Relaxed structures from a DFT study of Zn on Si's site next to interstitial Li in Si (Fd-3m)

They can include metastable forms, forms that only their symmetry keeps from distorting, and reference structures, such as a clean host or a free molecule. Many lattices were held, and may come from another functional. Learned potentials proposed many of the starting structures, and made any amorphous part.

A supercell with the defect (1 Li, 215 Si and 1 Zn atoms, net moment 1 μB), relaxed in HSE06:
217
Lattice="16.3327 0 0 0 0 16.3327 0 -16.3327 0" pbc="T T T"
Si 6.13 -15.652 0.68
Si 11.568 -15.665 0.662
Si 0.734 -15.627 0.73
Si 3.41 -12.926 0.682
Si 8.852 -12.935 0.674
Si 14.287 -12.941 0.665
Si 0.68 -10.212 0.68
Si 6.128 -10.211 0.68
Si 11.569 -10.215 0.676
Si 3.403 -7.489 0.682
Si 8.844 -7.494 0.683
Si 14.29 -7.491 0.682
Si 0.685 -4.768 0.685
Si 6.126 -4.767 0.684
Si 11.54 -4.818 0.734
Si 3.414 -2.043 0.685
Si 8.834 -2.04 0.688
Si 14.289 -2.049 0.688
Si 4.768 -14.291 2.04
Si 10.214 -14.297 2.032
Si 15.646 -14.286 2.046
Si 2.042 -11.569 2.041
Si 7.489 -11.573 2.037
Si 12.93 -11.575 2.036
Si 10.209 -8.853 2.041
Si 4.765 -8.849 2.042
Si 15.653 -8.85 2.042
Si 2.044 -6.128 2.046
Si 7.487 -6.128 2.044
Si 4.768 -3.407 2.047
Si 15.656 -3.407 2.044
Si 7.479 -0.683 2.05
Si 12.926 -0.678 2.039
Si 12.934 -6.15 2.066
Si 10.196 -3.4 2.051
Si 2.066 -0.689 2.064
Si 8.85 -15.653 3.398
Si 14.29 -15.655 3.404
Si 3.414 -15.648 3.412
Si 0.681 -12.926 3.404
Si 6.127 -12.929 3.4
Si 11.569 -12.934 3.398
Si 3.403 -10.208 3.402
Si 8.847 -10.211 3.4
Si 14.292 -10.211 3.401
Si 0.68 -7.487 3.405
Si 6.125 -7.487 3.404
Si 11.566 -7.499 3.414
Si 3.403 -4.764 3.406
Si 8.843 -4.767 3.41
Si 14.29 -4.765 3.407
Si 0.681 -2.043 3.408
Si 6.123 -2.043 3.409
Si 11.569 -2.043 3.403
Si 2.04 -14.29 4.763
Si 7.488 -14.29 4.758
Si 12.929 -14.291 4.764
Si 4.764 -11.569 4.762
Si 10.208 -11.569 4.759
Si 15.651 -11.568 4.765
Si 2.041 -8.847 4.765
Si 7.486 -8.847 4.763
Si 12.929 -8.849 4.766
Si 4.764 -6.125 4.766
Si 10.208 -6.125 4.768
Si 15.652 -6.124 4.768
Si 2.041 -3.403 4.769
Si 7.486 -3.402 4.769
Si 12.93 -3.401 4.766
Si 4.764 -0.681 4.765
Si 10.209 -0.679 4.764
Si 15.652 -0.68 4.766
Si 0.68 -15.649 6.125
Si 6.119 -15.648 6.113
Si 11.567 -15.65 6.126
Si 3.4 -12.927 6.122
Si 8.847 -12.928 6.119
Si 14.29 -12.929 6.125
Si 0.68 -10.207 6.125
Si 6.124 -10.207 6.123
Si 11.567 -10.202 6.118
Si 3.403 -7.485 6.125
Si 8.846 -7.485 6.126
Si 14.291 -7.483 6.129
Si 0.679 -4.762 6.13
Si 6.126 -4.763 6.127
Si 11.567 -4.76 6.129
Si 3.406 -2.042 6.123
Si 8.848 -2.04 6.127
Si 14.288 -2.037 6.127
Si 4.764 -14.287 7.479
Si 10.203 -14.285 7.482
Si 15.649 -14.292 7.489
Si 2.039 -11.567 7.485
Si 7.486 -11.566 7.483
Si 12.928 -11.554 7.471
Si 4.763 -8.845 7.486
Si 10.207 -8.844 7.485
Si 15.65 -8.847 7.487
Si 2.04 -6.123 7.488
Si 7.488 -6.122 7.488
Si 12.927 -6.118 7.492
Si 4.766 -3.401 7.486
Si 10.212 -3.396 7.493
Si 15.649 -3.395 7.491
Si 2.05 -0.675 7.478
Si 7.469 -0.677 7.468
Si 12.929 -0.676 7.49
Si 3.408 -15.649 8.842
Si 8.818 -15.649 8.82
Si 0.679 -12.929 8.846
Si 6.12 -12.924 8.841
Si 11.57 -12.906 8.822
Si 3.4 -10.205 8.844
Si 8.846 -10.204 8.845
Si 14.29 -10.209 8.847
Si 0.679 -7.486 8.844
Si 6.126 -7.483 8.846
Si 3.408 -4.764 8.844
Si 0.692 -2.034 8.835
Si 6.128 -2.041 8.847
Si 14.283 -15.644 8.854
Si 11.568 -7.483 8.85
Si 8.85 -4.759 8.85
Si 14.285 -4.748 8.858
Si 11.563 -2.023 8.859
Si 2.051 -14.285 10.203
Si 7.478 -14.284 10.2
Si 12.902 -14.266 10.183
Si 4.763 -11.562 10.204
Si 10.204 -11.566 10.202
Si 15.648 -11.573 10.211
Si 2.038 -8.845 10.208
Si 7.487 -8.842 10.206
Si 12.929 -8.847 10.208
Si 4.766 -6.123 10.208
Si 10.211 -6.118 10.212
Si 15.643 -6.127 10.205
Si 2.05 -3.393 10.201
Si 7.492 -3.397 10.214
Si 12.925 -3.374 10.236
Si 4.767 -0.677 10.206
Si 15.668 -0.671 10.201
Si 10.173 -0.649 10.183
Si 11.516 -15.599 11.498
Si 0.728 -4.807 11.543
Si 6.128 -15.65 11.567
Si 0.694 -15.643 11.564
Si 3.409 -12.925 11.567
Si 8.823 -12.909 11.564
Si 14.285 -12.941 11.563
Si 0.68 -10.209 11.567
Si 6.119 -10.198 11.565
Si 11.568 -10.211 11.567
Si 3.41 -7.493 11.565
Si 8.848 -7.484 11.57
Si 14.289 -7.488 11.573
Si 6.129 -4.764 11.568
Si 11.563 -4.751 11.581
Si 3.41 -2.04 11.57
Si 8.859 -2.035 11.571
Si 14.355 -2.043 11.557
Si 4.767 -14.289 12.927
Si 10.182 -14.275 12.896
Si 15.674 -14.279 12.931
Si 2.053 -11.559 12.927
Si 7.472 -11.554 12.926
Si 12.931 -11.575 12.925
Si 15.652 -8.85 12.93
Si 4.764 -8.846 12.931
Si 10.209 -8.848 12.928
Si 2.061 -6.143 12.94
Si 7.477 -6.135 12.932
Si 12.925 -6.122 12.929
Si 4.769 -3.403 12.931
Si 15.708 -3.45 12.894
Si 2.047 -0.675 12.926
Si 7.489 -0.68 12.928
Zn 12.801 -0.591 12.879
Si 10.194 -3.41 12.956
Li 14.2 -1.968 14.23
Si 3.411 -15.652 14.292
Si 8.862 -15.658 14.282
Si 14.363 -15.653 14.283
Si 11.569 -12.95 14.271
Si 0.697 -12.915 14.284
Si 6.13 -12.931 14.29
Si 3.409 -10.205 14.291
Si 8.851 -10.213 14.289
Si 14.289 -10.212 14.288
Si 0.68 -7.492 14.293
Si 6.123 -7.494 14.292
Si 11.569 -7.488 14.293
Si 3.414 -4.767 14.294
Si 8.83 -4.775 14.288
Si 14.286 -4.772 14.302
Si 11.559 -2.069 14.305
Si 0.705 -2.045 14.3
Si 6.13 -2.041 14.291
Si 2.052 -14.282 15.646
Si 7.494 -14.299 15.645
Si 12.938 -14.32 15.624
Si 10.216 -11.581 15.642
Si 15.652 -11.573 15.647
Si 10.195 -6.135 15.649
Si 4.768 -11.569 15.651
Si 2.042 -8.851 15.654
Si 7.488 -8.854 15.651
Si 12.93 -8.851 15.651
Si 4.768 -6.131 15.656
Si 15.656 -6.128 15.658
Si 12.859 -3.46 15.711
Si 2.054 -3.412 15.662
Si 7.483 -3.406 15.656
Si 4.77 -0.681 15.653
Si 10.2 -0.707 15.655
Si 15.714 -0.633 15.707
